Calculations on Nb2V3P2 (space group C2/m) with r2SCAN yield a mean Bader charge (Nb) of 0.77 e, a mean Bader charge (V) of 0.64 e and a mean Bader charge (P) of -1.74 e.
Calculations on Ba2Mg6Al (space group C2/m) with r2SCAN yield an interband ε2 (0.5 eV) of 88, an interband ε2 (0.75 eV) of 57, an interband ε2 (1 eV) of 37, an interband ε2 (1.25 eV) of 30, an interband ε2 (1.5 eV) of 23 and an interband ε2 (2 eV) of 16.
With r2SCAN, we obtain for Ta<sub>4</sub>WRh (space group P4/mmm) a formation energy of -0.24 eV/atom.
Calculations on HoNiSn (space group Pnma) with r2SCAN yield a plasma frequency of 3.56 eV, a rms Fermi velocity of 4.32 ×10⁵ m/s, a resistivity times mean free path of 17.7 ×10⁻¹⁶ Ω m², a lowest plasma frequency of 3.16 eV, a highest plasma frequency of 4.24 eV and a resistivity times mean free path along best axis of 12.1 ×10⁻¹⁶ Ω m².
Calculations on Cs2AgGa3F12 (space group R-3m) with r2SCAN yield a mean electron effective mass of 0.53 m_e.
Calculations on WRuPd (space group Cmcm) with r2SCAN yield a resistivity times mean free path along worst axis of 24.8 ×10⁻¹⁶ Ω m².
With r2SCAN, we obtain for Mg3ZnAl (space group C2/m) a mean Bader basin volume (Mg) of 8.6 Å³, a mean Bader basin volume (Zn) of 33.6 Å³ and a mean Bader basin volume (Al) of 40.0 Å³.
With r2SCAN, we obtain for CaYGaGe (space group Amm2) a mean interband ε2 from 800 to 2500 nm of 16.
With r2SCAN, we obtain for Zr<sub>2</sub>Zn (space group I4/mcm) an electrons per atom (filled shells, Zr 4d) of 3.3, a band centre from the Fermi level (filled shells, Zr 4d) of -1.20 eV, an electrons per atom (filled shells, Zn 3d) of 9.9 and a band centre from the Fermi level (filled shells, Zn 3d) of -7.21 eV.
With r²SCAN+rVV10, we obtain for C<sub>16</sub>H<sub>18</sub>O<sub>4</sub> (space group P2<sub>1</sub>/c) an electrons per atom (filled shells, C 2p) of 2.8, a band centre from the valence band top (filled shells, C 2p) of -5.04 eV, an electrons per atom (filled shells, H 1s) of 0.6, a band centre from the valence band top (filled shells, H 1s) of -5.80 eV, an electrons per atom (filled shells, O 2p) of 4.4 and a band centre from the valence band top (filled shells, O 2p) of -4.65 eV.
With r²SCAN+SOC, we obtain for Ba<sub>2</sub>SrBi<sub>2</sub> (space group P-3m1) a valence spin splitting of 0.00 meV, a valence spin splitting coefficient α of 0.00 eV Å, a conduction spin splitting of 0.00 meV and a conduction spin splitting coefficient α of 0.00 eV Å.
With r2SCAN, we obtain for Li2CdW2O8 (space group P-1) an electron density of states mass of 5.0 m_e, an effective density of conduction states at 300 K of 2.8e+20 per cm³, a distance to the next conduction band of 0.25 eV, a hole mass of 1.0 m_e, a hole density of states mass of 1.6 m_e and an effective density of valence states at 300 K of 5.1e+19 per cm³.